Calculated properties

Within r2SCAN, Zr$_{2}$Pt$_{2}$GaSb in I-42d (at 4 GPa) is found to have a volume of 20 Å³/atom.